Calculated properties

Q: What does LDA give for intermetallic Ta5W in P-3m1 (external pressure of 8 GPa)?
A: The volume is 16.2 Å³/atom.

Task: estimate the r²SCAN result for ordered PbS0.5Se0.25Te0.25 in I-4m2.
Answer: volume 29.6 Å³/atom